Calculated properties

YScTl2Se4 in P2/m
functional: TASK
remark: doubtful
me*: 1.00 mₑ